First-principles data

r2SCAN+U+rVV10 run on Cu2AsCl6 [C2/c] finished: average Bader volume of Cu = 13.9 Å3, average Bader volume of As = 15.7 Å3, average Bader volume of Cl = 28.3 Å3
r2SCAN run on La₆Pt₂Sn [No. 71] finished: average Bader volume of La = 29.3 Å3, average Bader volume of Pt = 31.3 Å3, average Bader volume of Sn = 45.8 Å3
r2SCAN run on MnFe₁₄Ir [No. 65] finished: average Bader volume of Mn = 11.3 Å3, average Bader volume of Fe = 11.8 Å3, average Bader volume of Ir = 19.0 Å3
r2SCAN run on Y₄CAsS₂ [No. 139] finished: average Bader volume of Y = 15.0 Å3, average Bader volume of C = 23.5 Å3, average Bader volume of As = 31.8 Å3, average Bader volume of S = 26.5 Å3
r2SCAN run on Ca₈Ir₂Zn [No. 8] finished: average Bader volume of Ca = 19.1 Å3, average Bader volume of Ir = 58.6 Å3, average Bader volume of Zn = 58.4 Å3
r2SCAN+U run on Ni(VO)₂(PO₄)₂ [No. 14] finished: average Bader volume of Ni = 8.9 Å3, average Bader volume of V = 7.2 Å3, average Bader volume of P = 2.7 Å3, average Bader volume of O = 14.0 Å3
r2SCAN run on Cs₄Cd₂PbGe [No. 38] finished: average Bader volume of Cs = 44.5 Å3, average Bader volume of Cd = 39.1 Å3, average Bader volume of Pb = 56.2 Å3, average Bader volume of Ge = 46.6 Å3
r2SCAN run on Nb₅N₆ [No. 193] finished: average Bader volume of Nb = 10.8 Å3, average Bader volume of N = 11.4 Å3
r2SCAN run on Cu₆MnTaSe₈ [No. 216] finished: average Bader volume of Cu = 14.8 Å3, average Bader volume of Mn = 11.1 Å3, average Bader volume of Ta = 14.3 Å3, average Bader volume of Se = 30.6 Å3
r2SCAN run on TiPd3Be2 [P4/mmm] finished: average Bader volume of Ti = 10.7 Å3, average Bader volume of Pd = 19.8 Å3, average Bader volume of Be = 2.5 Å3
r2SCAN run on Li₃GdSb₂ [No. 164] finished: average Bader volume of Li = 3.8 Å3, average Bader volume of Gd = 19.8 Å3, average Bader volume of Sb = 49.2 Å3
r2SCAN+rVV10 run on Cs₄V₂Se₇ [No. 12] finished: average Bader volume of Cs = 40.1 Å3, average Bader volume of V = 10.9 Å3, average Bader volume of Se = 41.8 Å3
r2SCAN run on Ti₁₃Si₃ [No. 25] finished: average Bader volume of Ti = 14.3 Å3, average Bader volume of Si = 23.5 Å3
r2SCAN run on La₃Mg₇In₄ [No. 12] finished: average Bader volume of La = 27.4 Å3, average Bader volume of Mg = 12.6 Å3, average Bader volume of In = 49.8 Å3
r2SCAN run on YPt₂GaSi [No. 129] finished: average Bader volume of Y = 15.0 Å3, average Bader volume of Pt = 24.1 Å3, average Bader volume of Ga = 14.1 Å3, average Bader volume of Si = 11.2 Å3
r2SCAN run on Ag₄HfF₁₀ [No. 87] finished: average Bader volume of Ag = 16.4 Å3, average Bader volume of Hf = 9.6 Å3, average Bader volume of F = 12.5 Å3